Compound & Space group & System & Functional & Remark & Result \\
\hline
amorphous Ga-Zn mixed oxide with a molar Ga-to-Zn ratio of 5:1 & - & Zn atom (with a share of the trapped electrons; neighbours O at 2.00, 2.08 and 2.18 Å; nearest metal Ga at 2.51 Å; 2.6 Å from the defect) at interstitial H (charge -1; as a hydroxyl; nearest metals Ga at 2.4 Å, Ga at 2.6 Å, Zn at 2.6 Å, Ga at 2.7 Å and Zn at 2.9 Å) & LAK on r²SCAN geometries & such values missed their lab check; a learned potential made the glass; metals trap two of the electrons; includes a lasting rearrangement of the glass & ⁶⁷Zn NMR quadrupolar coupling parameter C_Q -23.4 MHz; EFG asymmetry parameter η 0.76 \\
β-Si3N4(10-10) after N → 3 Br substitution at 3.0 sites/nm² on the clean surface & - & simulation cell with a 1.32 nm² cross-section parallel to the surface & r²SCAN+rVV10 & a rebuilt layer, which a real surface needn't reach; from a provisional projection; this coverage is unstable against its neighbours, or a lower structure was missed & avg. ICOHP(Si–N) before modification (intact back bonds, lifted surface Si bound to 1 added Br) -9.23 eV; mean ICOHP after surface treatment for the intact silicon–nitrogen back bonds of a lifted surface Si attached to 1 added Br -7.46 eV \\
individual W adatom at the Ir(111) B-step with triangular microfacets & - & - & transition-state theory on RPBE with r²SCAN+rVV10's prefactor & the same calculation in r2SCAN+rVV10 missed its lab check on barriers; the search for paths was incomplete; the adatom is metastable, as it's lower once it enters or rearranges the surface; a saddle lies slightly off the traced path; the prefactor is assumed, and may be tenfold off & interlayer mass-transport rate per path, exchange mechanism, downward, at 25 °C 640000 s⁻¹; interlayer mass-transport rate per path, exchange mechanism, downward, at 100 °C 1.4e+07 s⁻¹; interlayer mass-transport rate per path, exchange mechanism, downward, at 250 °C 4.7e+08 s⁻¹; interlayer mass-transport rate per path, exchange mechanism, downward, at 400 °C 3.3e+09 s⁻¹ \\
Si(100)-(2×1) with one NH2–H pair on every dimer, NH2 all on the same side of the row & - & recoil ejection of Si from the surface, out-of-plane outward kick to Si, surface bonds 4 Si-Si, 3.49 Å below the highest atom, 1.18 nm² cell, T 0 K & r²SCAN molecular dynamics & this method missed its lab check on differences between elements' cohesive energies; it passes close to another atom; from the kinematics of one elastic head-on hit from behind, so not a sputtering threshold & He ion energy required to give the threshold recoil in a head-on elastic collision 29.3 eV; Ne ion energy required to give the threshold recoil in a head-on elastic collision 13.2 eV; Ar ion energy required to give the threshold recoil in a head-on elastic collision 13.2 eV; Kr ion energy required to give the threshold recoil in a head-on elastic collision 17.0 eV; Xe ion energy required to give the threshold recoil in a head-on elastic collision 22.1 eV; electron energy E_e required to produce the threshold recoil in a head-on elastic collision 144 keV \\
(101)-oriented alpha-cristobalite SiO2 with 4.9 Q3 Si-OH surface sites per nm² & - & band of the Si-O stretch of O bonded to Hf and Si (mixed with the Hf-O stretch of O bonded to Hf and Si; one mode per cell) at the reacting site before the step O-HfCl3* + Me2NNH2 → O-HfCl2(NHNMe2)* + HCl (earlier: HfCl4 binds at O-H and loses Cl as HCl), cell covering 1.6 square nanometres & DFT (PBEsol) & not checked against measurements; rough, from few k-points & infrared intensity per cell, sum of the two in-plane polarizations 240 km/mol \\
single W adatom on Cu(111) with Co in a quarter of its top layer & - & - & transition-state theory on PBEsol & not checked against measurements; the adatom is metastable, as it's lower once it enters or rearranges the surface; the added element's arrangement is assumed; the prefactor is assumed, and may be tenfold off & hop frequency per pathway in the easiest direction at 25 °C 3.2e-08 s⁻¹; hop frequency per pathway in the easiest direction at 100 °C 0.00048 s⁻¹; hop frequency per pathway in the easiest direction at 250 °C 30 s⁻¹; hop frequency per pathway in the easiest direction at 400 °C 15000 s⁻¹ \\
amorphous In-Ga mixed oxide with a molar In-to-Ga ratio of 1:2 & - & O atom (neighbours Ga at 1.89 Å (which has 5 O), Ga at 1.91 Å (5 O), In at 2.11 Å (5 O)), defect-free, melt-quenched sample 5 & LAK ΔSCF on r²SCAN geometries & not checked against measurements; a learned potential made the glass & O 1s BE shift vs. mean O BE of the defect-free film -0.13 eV \\
pristine Al(111) & - & ordered monolayer of the phosphonic acid C12H11O3P (R-PO(OH)2 → RPO3H* + ½ H2, R = biphenyl-4-yl), areal density 4.84 nm⁻², 2-molecule supercell & optB88-vdW on rev-vdW-DF2 geometries & not checked against measurements; noisy by about 0.05 eV & work function Φ of the uncoated substrate 4.23 eV \\
amorphous In-Zn oxide (In:Zn = 1:2) & - & Zn atom (bonded to 4 O; 3.57 Å from the defect) at interstitial H (charge -1; as H on metal; nearest metals In at 1.8 Å, Zn at 1.9 Å, Zn at 2.1 Å, In at 2.9 Å and In at 2.9 Å) & DFT (r2SCAN) & such values missed their lab check; a learned potential made the glass; usually not the lowest form at this charge & ⁶⁷Zn NMR quadrupolar coupling parameter C_Q -14.8 MHz; EFG asymmetry parameter η 0.87 \\
wurtzite GaN & P63mc & Al on Ga's site next to Ca on Ga's site, charge -1, atom: N with 1 Al at 1.83 Å, 2 Ga at 1.89 to 1.90 Å and 1 Ca at 2.23 Å, 1.8 Å from the defect & DFT (r2SCAN) & - & net Bader charge on N in the ground state -1.88 e; N Bader charge variation ΔQ with respect to the perfect lattice -0.27 e \\
clean (010) surface of β-Ga2O3 & - & surface O atom (bonded to 2 Ga, and to C of the adsorbate; 0.1 Å above the adsorbate-free surface's top heavy atom) beside intact adsorbed Mo(CO)6, surface concentration Γ = 0.73 nm⁻² & r²SCAN+rVV10 & the surface is metastable, as it has a lower form & shortest O-Ga bond distance 1.98 Å; largest bonded O–Ga distance 2.10 Å; r(O_surf–C_ads) 1.34 Å \\
aqueous cleavage of the Si-Si bond of Si(OSiH3)(SiH3)(OH)-SiH3 (a cluster model of silicon with oxygen) by F⁻ & - & associative pathway, 3 additional explicit waters, etchant concentration 1 mol/L & ωB97M-V/SMD//B3LYP-D4 & this method missed its lab check; no saddle was found, so a constrained structure stands in for it; in ωB97M-V/SMD it lies below a neighboring minimum, so is no barrier from that side & Gibbs free energy of the first transition state (Si-F bond formation) relative to the separated reactants at 25 °C 19.5 kJ/mol \\
Zn-W co-doped h-BN-like AlN (12.5% Zn, 4.17% W of cation sites), constrained to be planar & - & stress-free, Al40Zn6W2N48 SQS supercell, one configuration & DFT (PBEsol) & not checked against measurements & cell length a 3.322 Å; cell length c 4.247 Å \\
adsorbate-free GaSb(110) & - & reaction As(CH3)3(g) → As(CH3)2* + CH3* (dissociative adsorption; As(CH3)2 goes to the Sb atom and CH3 to the Ga atom) at two bonded surface atoms (bare Ga and bare Sb), cell cross-section 1.58 nm² parallel to the surface & r²SCAN+rVV10 & one fragment hasn't reached its own site; other bonds change too & zero-point energy correction to the reaction energy from the separated reactants to the product -0.01 eV \\
CHOH on N(CH3)2-precovered Mo(110) (2.7 N(CH3)2/nm²) & - & 1.12 nm² of surface per periodic cell & rev-vdW-DF2 & - & d_min(C–Mo), adsorbate C to surface Mo 2.10 Å; d_min(H–Mo), adsorbate H to surface Mo 2.06 Å; d_min(O–Mo), adsorbate O to surface Mo 2.31 Å; C–H bond distance in the adsorbate 1.16 Å; C–O bond distance in the adsorbate 1.46 Å; O–H bond distance in the adsorbate 0.98 Å \\
antipolar orthorhombic (Pbca) Hf0.5Zr0.5O2 with Ce on 12.5% of the cation sites & - & clamped to the polar phase's (111) plane at -2% biaxial strain, in its own lowest orientation, one quasi-random Hf14Zr14Ce4O64 cell & r²SCAN+rVV10 & - & average Bader charge per Ce atom 2.41 e; average Bader charge per Hf atom 2.73 e; average Bader charge per Zr atom 2.69 e; average Bader charge per O atom -1.33 e \\